First-principles data

DFT-HSE06 predicts that the nitrogen vacancy in ZnAlON in Pmc2₁ (remark: further charges may be stable) has a (3+/+) CTL above the VBM of 0.56 eV, a (3+/+) CTL below the CBM of 2.88 eV, a (+/0) CTL above the VBM of 3.36 eV and a donor ionization energy (+/0) of 0.09 eV.
r²SCAN with HSE06 band edges predicts that F on O's site in NbO2 in I41/a (site 16f at 0.1 0.4 0.01) (remark: further charges may be stable) has a (+/0) CTL above the VBM of 1.27 eV and a donor ionization energy (+/0) of 0.01 eV.
DFT-HSE06 gives N on O's site next to N on O's site in MgO in Fm-3m a (3+/2+) CTL above the VBM of 1.36 eV, a (3+/2+) CTL below the CBM of 5.18 eV, a (2+/-) CTL above the VBM of 2.31 eV, a (2+/-) CTL below the CBM of 4.23 eV, a (-/2-) CTL above the VBM of 3.42 eV and a (-/2-) CTL below the CBM of 3.12 eV.
DFT-HSE06 predicts that iron replacing magnesium in ordered MgSe₀.₈S₀.₂ in Immm (4i position, fractional coordinates 0, 0, 0.2) has a (+/0) CTL above the VBM of 0.36 eV and a donor ionization energy (+/0) of 2.33 eV.
DFT-HSE06 gives nitrogen replacing oxygen paired with yttrium replacing hafnium in zircon-type hafnium orthosilicate (remark: N_O–Y_Hf(+4) may not be converged; the host may rearrange around N_O–Y_Hf(+1); the host may rearrange around N_O–Y_Hf(+4)) a (4+/+) CTL above the VBM of 1.24 eV and a (4+/+) CTL below the CBM of 6.00 eV.
r²SCAN with HSE06 band edges gives a native oxygen interstitial in alpha-PbO2-type germanium oxide in Pbcn (remark: further charges may be stable) a (+/0) CTL above the VBM of 1.59 eV and a donor ionization energy (+/0) of 2.39 eV.
r²SCAN with HSE06 band edges predicts that antisite chlorine on the oxygen sublattice in RbZn₂(BO₃)Cl₂ in R32 has a (+/-) CTL above the VBM of 3.87 eV and a (+/-) CTL below the CBM of 1.73 eV.
DFT-HSE06 predicts that F on O's site in C8H7KO2S in P21/c (site 4e at 0.1 0.06 0.66) has a (+/0) CTL above the VBM of 1.58 eV and a donor ionization energy (+/0) of 2.73 eV.
DFT-HSE06 gives a native nitrogen interstitial in Zn₂VN₃ in Cmc2₁ a (2+/+) CTL above the VBM of 0.38 eV, a (2+/+) CTL below the CBM of 1.97 eV, a (+/0) CTL above the VBM of 1.54 eV, a donor ionization energy (+/0) of 0.81 eV, an acceptor ionization energy (0/-) of 1.86 eV and a (0/-) CTL below the CBM of 0.49 eV.
DFT-HSE06 predicts that As on Ga's site in CuAu-ordered GaAlAs2 in P-4m2 has a (2+/+) CTL above the VBM of 0.53 eV, a (2+/+) CTL below the CBM of 1.31 eV, a (+/0) CTL above the VBM of 0.92 eV and a donor ionization energy (+/0) of 0.92 eV.
r²SCAN with HSE06 band edges predicts that indium at a substitutional site in lonsdaleite germanium has an acceptor ionization energy (0/-) of 0.02 eV and a (0/-) CTL below the CBM of 0.37 eV. Experimentally, Ge (diamond, Fd-3m) has a defect level above the valence band of 0.0112 eV (for In, acceptor, substitutional). Experimentally, Ge (phase not stated) has a defect level above the valence band of 0.0112 eV (for In, 50 to 100 K, acceptor, electrical measurement).
r²SCAN with HSE06 band edges gives interstitial H in Zn4SeS3 in P-43m a (+/-) CTL above the VBM of 1.89 eV and a (+/-) CTL below the CBM of 1.14 eV.